[r2SCAN] amorphous In-Ga-Zn oxide (In:Ga:Zn = 2:1:1), Zn atom (bonded to 4 O; 3.81 Å from the defect) at interstitial H (charge -1; as H on metal; nearest metals Zn at 1.6 Å, In at 2.1 Å, Ga at 2.7 Å, Zn at 2.8 Å and In at 3.2 Å) (remark: not checked against measurements; a learned potential made the glass; usually not the lowest form at this charge; without the cell's charged background, about 0.2 eV higher per unit of positive charge; with the core hole its sign may differ): initial-state Zn 1s binding energy relative to the average for zinc in the defect-free film = -0.12 eV, ΔEB(Zn 1s, initial state) with respect to the same site in the defect-free cell = -0.01 eV
[r2SCAN] non-crystalline Ga-Zn oxide of metal composition Ga:Zn = 1:2, Zn atom (bonded to 4 O; 3.97 Å from the defect) at an O vacancy (charge 0; the missing O was bonded to 2 Ga and 1 Zn; nearest metals Ga at 1.5 Å, Ga at 1.6 Å, Zn at 2.0 Å, Zn at 2.7 Å and Zn at 3.6 Å) (remark: not checked against measurements; a learned potential made the glass; with the core hole its sign may differ): initial-state Zn 1s binding energy relative to the average for zinc in the defect-free film = -0.08 eV, ΔEB(Zn 1s, initial state) with respect to the same site in the defect-free cell = 0.07 eV
[r2SCAN] amorphous In-Zn oxide (In:Zn = 1:3), Zn atom (bonded to 4 O; 3.99 Å from the defect) at an O vacancy (charge +2; the missing O was bonded to 1 In and 3 Zn; nearest metals Zn at 2.0 Å, Zn at 2.3 Å, In at 2.6 Å, Zn at 2.7 Å and Zn at 3.3 Å) (remark: not checked against measurements; a learned potential made the glass; without the cell's charged background, about 0.2 eV higher per unit of positive charge; with the core hole its sign may differ): initial-state Zn 1s binding energy relative to the average for zinc in the defect-free film = 0.12 eV, ΔEB(Zn 1s, initial state) with respect to the same site in the defect-free cell = -0.32 eV
[r2SCAN] non-crystalline In-Zn oxide of metal composition In:Zn = 1:2, Zn atom (bonded to 4 O; 2.65 Å from the defect) at interstitial H (charge -1; as H on metal; nearest metals Zn at 1.6 Å, In at 1.9 Å, Zn at 2.7 Å, Zn at 2.8 Å and Zn at 2.8 Å) (remark: not checked against measurements; a learned potential made the glass; the structure isn't a minimum in HSE06; usually not the lowest form at this charge; without the cell's charged background, about 0.2 eV higher per unit of positive charge; with the core hole its sign may differ): initial-state Zn 1s binding energy relative to the average for zinc in the defect-free film = 0.09 eV, ΔEB(Zn 1s, initial state) with respect to the same site in the defect-free cell = 0.49 eV
[r2SCAN] non-crystalline In-Zn oxide of metal composition In:Zn = 1:5, Zn atom (bonded to 4 O; 3.41 Å from the defect) at an O vacancy holding one H (charge +1; as H on metal; the missing O was bonded to 4 Zn; nearest metals Zn at 2.0 Å, Zn at 2.1 Å, Zn at 2.2 Å, Zn at 2.6 Å and Zn at 3.6 Å) (remark: not checked against measurements; a learned potential made the glass; includes a lasting rearrangement of the glass; without the cell's charged background, about 0.2 eV higher per unit of positive charge; with the core hole its sign may differ): initial-state Zn 1s binding energy relative to the average for zinc in the defect-free film = 0.15 eV, ΔEB(Zn 1s, initial state) with respect to the same site in the defect-free cell = 0.07 eV
[r2SCAN] amorphous InGaZnO₄ quenched at 270 K/ps, Zn atom (bonded to 4 O; 3.92 Å from the defect) at an O vacancy holding one H (charge +1; as H on metal; the missing O was bonded to 1 In, 1 Ga and 2 Zn; nearest metals Ga at 1.9 Å, Zn at 2.4 Å, Zn at 2.5 Å, In at 2.8 Å and Ga at 3.3 Å) (remark: not checked against measurements; a learned potential made the glass; without the cell's charged background, about 0.2 eV higher per unit of positive charge; with the core hole its sign may differ): initial-state Zn 1s binding energy relative to the average for zinc in the defect-free film = -0.11 eV, ΔEB(Zn 1s, initial state) with respect to the same site in the defect-free cell = 0.11 eV
[r2SCAN] amorphous In-Ga-Zn oxide (In:Ga:Zn = 1:3:6), Zn atom (bonded to 4 O and 1 H; to 5 O without the defect; 1.68 Å from the defect) at an O vacancy holding two H (charge 0; as two H on metals; the missing O was bonded to 1 Ga and 3 Zn; nearest metals Ga at 1.9 Å, Zn at 2.0 Å, Zn at 2.0 Å, Zn at 2.3 Å and Ga at 3.4 Å) (remark: not checked against measurements; a learned potential made the glass; with the core hole its sign may differ): initial-state Zn 1s binding energy relative to the average for zinc in the defect-free film = 0.51 eV, ΔEB(Zn 1s, initial state) with respect to the same site in the defect-free cell = 0.12 eV
[r2SCAN] amorphous mixed oxide of indium, gallium and zinc in the atomic proportions 1:1:4, Zn atom (bonded to 3 O; 3.88 Å from the defect) at an O vacancy holding two H (charge 0; as two H on metals; the missing O was bonded to 1 In and 3 Zn; nearest metals Zn at 1.9 Å, Zn at 2.1 Å, Zn at 2.3 Å, In at 2.6 Å and Zn at 3.1 Å) (remark: not checked against measurements; a learned potential made the glass; with the core hole its sign may differ): initial-state Zn 1s binding energy relative to the average for zinc in the defect-free film = 0.94 eV, ΔEB(Zn 1s, initial state) with respect to the same site in the defect-free cell = 0.06 eV
[r2SCAN] amorphous mixed oxide of indium, gallium and zinc in the atomic proportions 5:1:6, Zn atom (bonded to 4 O; 3.78 Å from the defect) at an O vacancy holding one H (charge +1; as H on metal; the missing O was bonded to 2 In and 2 Zn; nearest metals Zn at 2.0 Å, In at 2.3 Å, Zn at 2.4 Å, In at 2.5 Å and Zn at 2.9 Å) (remark: not checked against measurements; a learned potential made the glass; without the cell's charged background, about 0.2 eV higher per unit of positive charge; with the core hole its sign may differ): initial-state Zn 1s binding energy relative to the average for zinc in the defect-free film = -0.05 eV, ΔEB(Zn 1s, initial state) with respect to the same site in the defect-free cell = 0.14 eV
[r2SCAN] amorphous mixed oxide of indium, gallium and zinc in the atomic proportions 3:1:1, Zn atom (bonded to 4 O; 3.97 Å from the defect) at interstitial H (charge -1; as H on metal; nearest metals In at 1.9 Å, In at 2.0 Å, In at 2.7 Å, Zn at 2.9 Å and In at 3.2 Å) (remark: not checked against measurements; a learned potential made the glass; usually not the lowest form at this charge; includes a lasting rearrangement of the glass; without the cell's charged background, about 0.2 eV higher per unit of positive charge; with the core hole its sign may differ): initial-state Zn 1s binding energy relative to the average for zinc in the defect-free film = -0.33 eV, ΔEB(Zn 1s, initial state) with respect to the same site in the defect-free cell = -0.36 eV
[r2SCAN] non-crystalline In-Zn oxide of metal composition In:Zn = 1:1, Zn atom (bonded to 4 O; 2.64 Å from the defect) at interstitial H (charge -1; as H on metal; nearest metals Zn at 1.6 Å, In at 2.1 Å, In at 2.3 Å, Zn at 2.6 Å and Zn at 3.1 Å) (remark: not checked against measurements; a learned potential made the glass; usually not the lowest form at this charge; includes a lasting rearrangement of the glass; without the cell's charged background, about 0.2 eV higher per unit of positive charge; with the core hole its sign may differ): initial-state Zn 1s binding energy relative to the average for zinc in the defect-free film = 0.17 eV, ΔEB(Zn 1s, initial state) with respect to the same site in the defect-free cell = 0.36 eV
[r2SCAN] amorphous In-Ga-Zn oxide (In:Ga:Zn = 1:1:2), Zn atom (bonded to 4 O; 2.75 Å from the defect) at an O vacancy (charge +2; the missing O was bonded to 1 In, 1 Ga and 2 Zn; nearest metals Zn at 2.4 Å, In at 2.5 Å, Zn at 2.7 Å, Zn at 2.9 Å and Ga at 3.0 Å) (remark: not checked against measurements; a learned potential made the glass; includes a lasting rearrangement of the glass; without the cell's charged background, about 0.2 eV higher per unit of positive charge; with the core hole its sign may differ): initial-state Zn 1s binding energy relative to the average for zinc in the defect-free film = 0.12 eV, ΔEB(Zn 1s, initial state) with respect to the same site in the defect-free cell = 0.48 eV
[r2SCAN] amorphous mixed oxide of indium, gallium and zinc in the atomic proportions 5:1:3, Zn atom (bonded to 4 O; 2.98 Å from the defect) at an O vacancy (charge +2; the missing O was bonded to 2 In and 2 Zn; nearest metals In at 2.4 Å, Zn at 2.5 Å, Zn at 2.5 Å, In at 2.7 Å and Zn at 3.0 Å) (remark: not checked against measurements; a learned potential made the glass; without the cell's charged background, about 0.2 eV higher per unit of positive charge; with the core hole its sign may differ): initial-state Zn 1s binding energy relative to the average for zinc in the defect-free film = 0.15 eV, ΔEB(Zn 1s, initial state) with respect to the same site in the defect-free cell = 0.37 eV
[r2SCAN] amorphous mixed oxide of indium, gallium and zinc in the atomic proportions 1:3:2, Zn atom (bonded to 4 O; 3.79 Å from the defect) at an O vacancy holding one H (charge -1; as H on metal; the missing O was bonded to 1 In, 1 Ga and 1 Zn; nearest metals Zn at 1.8 Å, In at 2.3 Å, Ga at 2.8 Å, Zn at 3.2 Å and Ga at 3.5 Å) (remark: not checked against measurements; a learned potential made the glass; metals trap two of the electrons, and in HSE06 such forms are almost never as stable as charge +1; includes a lasting rearrangement of the glass; without the cell's charged background, about 0.2 eV higher per unit of positive charge; with the core hole its sign may differ): initial-state Zn 1s binding energy relative to the average for zinc in the defect-free film = 0.23 eV, ΔEB(Zn 1s, initial state) with respect to the same site in the defect-free cell = -0.09 eV
[r2SCAN] amorphous In-Ga-Zn oxide (In:Ga:Zn = 3:1:2), Zn atom (bonded to 5 O; 3.56 Å from the defect) at an O vacancy holding one H (charge +1; as H on metal; the missing O was bonded to 3 In; nearest metals In at 2.0 Å, In at 2.0 Å, In at 2.2 Å, Ga at 3.5 Å and Zn at 3.7 Å) (remark: not checked against measurements; a learned potential made the glass; without the cell's charged background, about 0.2 eV higher per unit of positive charge; with the core hole its sign may differ): initial-state Zn 1s binding energy relative to the average for zinc in the defect-free film = -0.36 eV, ΔEB(Zn 1s, initial state) with respect to the same site in the defect-free cell = 0.07 eV
[r2SCAN] amorphous mixed oxide of indium, gallium and zinc in the atomic proportions 2:2:1, Zn atom (bonded to 4 O; 2.69 Å from the defect) at interstitial H (charge -1; as a hydroxyl; nearest metals Zn at 2.2 Å, In at 2.5 Å, In at 2.6 Å, Ga at 2.7 Å and Zn at 2.7 Å) (remark: not checked against measurements; a learned potential made the glass; metals trap two of the electrons, and in HSE06 such forms are almost never as stable as charge +1; includes a lasting rearrangement of the glass; without the cell's charged background, about 0.2 eV higher per unit of positive charge; with the core hole its sign may differ): initial-state Zn 1s binding energy relative to the average for zinc in the defect-free film = 0.10 eV, ΔEB(Zn 1s, initial state) with respect to the same site in the defect-free cell = 0.29 eV
[r2SCAN] amorphous In-Ga-Zn oxide (In:Ga:Zn = 2:1:3), Zn atom (bonded to 6 O; 2.50 Å from the defect) at interstitial H (charge -1; as a hydroxyl; nearest metals Zn at 2.5 Å, Zn at 2.5 Å, Zn at 2.6 Å, In at 2.7 Å and In at 2.7 Å) (remark: not checked against measurements; a learned potential made the glass; metals trap two of the electrons, and in HSE06 such forms are almost never as stable as charge +1; includes a lasting rearrangement of the glass; without the cell's charged background, about 0.2 eV higher per unit of positive charge; with the core hole its sign may differ): initial-state Zn 1s binding energy relative to the average for zinc in the defect-free film = -0.84 eV, ΔEB(Zn 1s, initial state) with respect to the same site in the defect-free cell = -0.37 eV
[r2SCAN] amorphous In-Ga-Zn oxide (In:Ga:Zn = 2:1:2), Zn atom (bonded to 4 O; 3.95 Å from the defect) at an O vacancy (charge 0; the missing O was bonded to 1 In, 1 Ga and 1 Zn; nearest metals Ga at 1.6 Å, Zn at 1.6 Å, In at 2.0 Å, In at 3.5 Å and Ga at 3.6 Å) (remark: not checked against measurements; a learned potential made the glass; with the core hole its sign may differ): initial-state Zn 1s binding energy relative to the average for zinc in the defect-free film = 0.22 eV, ΔEB(Zn 1s, initial state) with respect to the same site in the defect-free cell = 0.12 eV
[r2SCAN] amorphous mixed oxide of indium, gallium and zinc in the atomic proportions 1:2:1, Zn atom (bonded to 4 O; 3.80 Å from the defect) at an O vacancy holding two H (charge +2; as one H on metal and a hydroxyl; the missing O was bonded to 1 In, 2 Ga and 1 Zn; nearest metals Ga at 1.7 Å, Ga at 2.2 Å, In at 2.4 Å, Zn at 2.5 Å and Zn at 3.6 Å) (remark: not checked against measurements; a learned potential made the glass; without the cell's charged background, about 0.2 eV higher per unit of positive charge; with the core hole its sign may differ): initial-state Zn 1s binding energy relative to the average for zinc in the defect-free film = -0.52 eV, ΔEB(Zn 1s, initial state) with respect to the same site in the defect-free cell = -0.19 eV